First-principles data

Compound & Symmetry & System & Functional & Remark & Result \\
\hline
C$_{2}$N$_{2}$O$_{6}$S$_{2}$ & C2/c, No. 15 & - & r2SCAN+rVV10 & doubtful & harmonic mean of the directional hole effective masses 6.468 m0 \\
Sc$_{2}$Si$_{4}$O$_{11}$ & P$\bar{1}$, No. 2 & - & SCAN & doubtful & harmonic mean of the directional hole effective masses 6.188 m0 \\
Pb$_{2}$LiCuS$_{2}$F$_{2}$ & P$\bar{4}$m2, No. 115 & -3.6% biaxial strain in the (001) plane & rSCAN & - & harmonic mean of the directional hole effective masses 0.971 m0; strain energy E$_{s}$ 15.89 meV/atom; direction-averaged in-plane stress σ$_{ip}$ (positive for tension) -4.207 GPa \\
Mg$_{2}$CdHgSeTe$_{3}$ & Pm, No. 6 & - & EV93 & - & harmonic mean of the directional hole effective masses 0.422 m0 \\
MgZnSe$_{2}$ & P3m1, No. 156 & - & PBEsol+D3 & - & harmonic mean of the directional hole effective masses 0.368 m0; Hill shear modulus 14.91 GPa; VRH-averaged elastic modulus E 41.46 GPa; C$_{11}$ 83.66 GPa; C$_{12}$ 55.46 GPa \\
Bi$_{2}$SO$_{6}$ & Cmce, No. 64 & - & r2SCAN & - & harmonic mean of the directional hole effective masses 1.225 m0; median of the optical transition energies 6.579 eV \\
Cs$_{2}$NaYbCl$_{6}$ & Fm$\bar{3}$m, No. 225 & +2.4% biaxial strain in the (001) plane, other dimensions held & PBEsol & doubtful & harmonic mean of the directional hole effective masses 1.840 m0 \\
MgCdBe$_{2}$Se$_{4}$ & P3m1, No. 156 & - & PBEsol & - & harmonic mean of the directional hole effective masses 0.402 m0; Hill shear modulus 18.37 GPa; VRH-averaged elastic modulus E 49.92 GPa; C$_{11}$ 85.30 GPa; C$_{12}$ 39.05 GPa \\